breakdown of CH2C(O)CHCO already adsorbed on ruthenium (0001) into CH2C(CH)O* and CO* by r2SCAN+rVV10//rev-vdW-DF2 (remark: not checked against measurements) → ΔE_rxn (species adsorbed separately) -0.09 eV
Ag-doped Σ13 (510)[001] symmetric tilt GB in fcc Cu, 1.02 solutes per nm² of boundary by PBEsol (remark: the same calculation in r2SCAN missed its lab check) → ΔE_seg of the lowest-energy segregation site vs. the most stable bulk Cu site (negative = favourable) -0.86 eV
underdense amorphous InGaZnO4 of density 5.24 g/cm³, 13 O atoms (those within 4 Å of the defect) at an O vacancy holding one H (charge +1; as H on metal; the missing O was bonded to 2 In and 1 Ga; nearest metals In at 2.0 Å, Ga at 2.0 Å, In at 2.1 Å, Ga at 3.0 Å and In at 3.5 Å) by r2SCAN (remark: not checked against measurements; a learned potential made the glass; without the cell's charged background, about 0.2 eV higher per unit of positive charge) → initial-state contribution to the mean oxygen 1s binding-energy shift from the same atoms in the absence of the defect 0.05 eV
amorphous In-Ga-Zn oxide (In:Ga:Zn = 3:1:1), In atom (neighbours O at 2.09, 2.09, 2.10, 2.16 and 2.21 Å; nearest metal Zn at 3.09 Å; 4.26 Å from the defect) at an O vacancy holding one H (charge 0; as H on metal; the missing O was bonded to 2 In, 1 Ga and 1 Zn; nearest metals In at 2.0 Å, In at 2.1 Å, In at 2.5 Å, Zn at 2.6 Å and Ga at 3.2 Å) by LAK on r2SCAN geometries (remark: a learned potential made the glass; this form is never the stable one in HSE06) → spin-up minus spin-down s-electron count in the atomic PAW sphere 0.001 electrons, p contribution to the atom's net spin in its projector augmented-wave (PAW) sphere 0.001 electrons, d spin density integrated over the atom's PAW sphere 0.000 electrons
atomic Cl adsorbed on Si-terminated C54-TiSi2(111) precovered with 10.3 Cl per nm², simulation cell of 1.36 nm² in the surface plane by rev-vdW-DF2 (remark: the surface itself rearranges; the layer rearranges into a lower form than its reference; the layer has a lower arrangement that the search missed; may include a further rebuilding of the surface) → nearest surface Si distance from adsorbate Cl 2.15 Å, nearest surface Ti distance from adsorbate Cl 2.67 Å
O vacancy with added F near the amorphous HfO2/amorphous InGaZnO4 interface, a-HfO2 side of interface 1, d = 0.0 Å by HSE06 (remark: one site in one model; includes a wider rearrangement of the stack; not checked against measurements) → F binding energy at fixed charge state q = +1 (free-atom reference, positive = bound) 5.90 eV
β-silicon nitride (space group P6_3/m), point defect Rh_i, total spin moment of 1 μB in the -2 charge state and 0 μB in the -3 charge state by r2SCAN (remark: one charge is never the lowest (negative U); the same atoms are lower as another defect; such values missed their lab check) → emission linewidth at 0 K for hole capture by the -3 charge state 0.52 eV
densified non-crystalline SiO2, one CH4 molecule, at the top of the barrier for crossing a ring of 9 Si and 9 O at one periodic cell's bottleneck, centred 2.17 Å from the nearest atom of the undisturbed structure, closest gas–glass contact H–O 2.05 Å by r2SCAN+rVV10 (remark: the glass is a bond-switching model) → 13th highest harmonic frequency of the guest (host atoms fixed) 370 cm^-1, 14th highest harmonic frequency of the guest (host atoms fixed) 320 cm^-1